DFT results

[r²SCAN, of the electrons alone, at long wavelengths] ordered Hf₀.₇₅Zr₀.₂₅O₂ (space group P1): birefringence δ = 0.087, refractive index = 2.150
[r2SCAN meta-GGA] CaY3C6 (space group R3c): formation energy = -0.31 eV per atom
[r²SCAN+rVV10] Nb₃TiAg₈Sr₃O₁₃ (space group P4/nmm): formation energy = -2.24 eV per atom
[r²SCAN+rVV10] Bi₅ScNd₃ (space group P6₃/mcm), (101̄0) face: WF = 3.88 eV
[r2SCAN meta-GGA] Sn₂Al₃LaO₈ (space group Pn3̄m): volume per atom = 15.7 Å^3/atom
[r2SCAN meta-GGA] CuRhSe4 (space group P21/c): magnetic moment = 0.00 μB per atom
[r2SCAN meta-GGA] wurtzite-stannite CdCu₂SiSe₄: magnetic moment = 0.00 μB per atom
[r2SCAN meta-GGA] Ga₃Mg₃N₅ (space group R3m), (112̄0) face: surface formation energy = 1.66 J m⁻²